Calculated properties

RPBE//rev-vdW-DF2 gives the reaction Ti(N(CH3)2)2Cl2* + SiI3* → Ti(N(CH3)2)2Cl* + SiClI3* on Si-terminated C49-TiSi2(021) (axes a < c < b) (remark: the surface itself rearranges; an adsorbate has partly split; further bonds break past the saddle) an activation barrier from the separately adsorbed reactants of 1.01 eV. RPBE//rev-vdW-DF2 gives the reaction Ti(N(CH3)2)Cp(NH)* + H* → TiCp(NH)* + HN(CH3)2* on N/Ti-terminated TiN(100) (remark: the saddle is only one stage's, and another may be higher; DFT didn't follow the whole path) an activation barrier from the separately adsorbed reactants of 1.46 eV. RPBE//rev-vdW-DF2 predicts that the reaction MoF6* + B* → MoF5* + BF* on Mo(110) precovered with 23.2 B per nm² (1.12 nm² cell) (remark: the path's real top is probably higher; only an estimate, as no saddle converged; the top lies below the separated reactants or products) has an activation barrier from the separately adsorbed reactants of -0.06 eV. optB88-vdW//rev-vdW-DF2 gives the elementary reaction ZrCl$_4$(ads) + AlH$_2$(ads) → AlH$_2$Cl(ads) + ZrCl$_3$(ads) on the Al-terminated (110) surface of ZrAl$_3$ (D0_23) (remark: the same calculation in rev-vdW-DF2 missed its lab check) an activation barrier from the separately adsorbed reactants of 0.48 eV. optB88-vdW//rev-vdW-DF2 predicts that the step in which adsorbed CH$_3$ and adsorbed O react to give adsorbed CH$_2$ and adsorbed OH on Ir(100) (remark: the same calculation in rev-vdW-DF2 missed its lab check; a lower minimum lies just before the saddle) has an activation barrier from the separately adsorbed reactants of 0.83 eV. rev-vdW-DF2 predicts that the reaction CH3C(O)CHC(CH2)O* + O* → CH2C(O)CHC(CH2)O* + OH* on Rh(100) (remark: this method missed its lab check; a lower path, on which other bonds change too, may exist) has an activation barrier from the separately adsorbed reactants of 0.89 eV.